Calculated properties

crystal & symmetry & case & functional & change in volume [%] \\
\hline
Li2TaNbO6 & R3 & at 6 GPa & PBEsol & -6.044 \\
tetragonal Sn3HfS8 & P-4m2 & at 1.5 GPa & r²SCAN+D3(BJ) & -3.086 \\